crystal & symmetry & system & theory & result \\
\hline
Cs$_6$MnHfO$_6$ & P2$_1$ & - & r²SCAN+U & E$_{form}$ -2.0 eV/atom \\
alpha-Ga & - & spin-orbit: if heavy & r²SCAN & r2SCAN resistivity of a square wire of width 8 nm at 300 K, including any spin-orbit correction 15.6 micro-ohm cm \\
FeNiPt$_2$ & P4/mmm & - & r²SCAN & E$_{form}$ -0.2 eV/atom \\
Zn$_3$SiO$_5$ & P2$_1$ & - & r²SCAN & shear modulus 38 GPa; elastic modulus 101 GPa \\